First-principles data

LDA run on CuO(101) (space group P4_2/mmc, no. 131), film thickness 5.1 Å finished: electron work function = 6.0 eV; vs measured: CuO (C2/c): work function 5.34 eV (photoemission)
MS2 run on RhSi(001) (space group P2_1/c, no. 14), film thickness 5.1 Å finished: electron work function = 4.6 eV
PBEsol run on AgAl3 (space group P-6m2), (11-20) surface, 10.1 Å film finished: electron work function = 4.2 eV
r2SCAN run on W4Nb(110) (space group I4/mmm, no. 139), film thickness 4.5 Å finished: electron work function = 4.6 eV
LDA run on TaTe2 (space group P63/mmc), sheet, 4 layers (remark: doubtful) finished: electron work function = 5.3 eV
r2SCAN run on Hf4PtCd (space group C2/m), (100) surface, 5.6 Å film finished: electron work function = 3.9 eV
LDA run on B20 MnGe(001), film thickness 6.9 Å finished: electron work function = 4.6 eV
LDA run on CoSc3C4(100) (space group Immm, no. 71), film thickness 8.5 Å finished: electron work function = 4.0 eV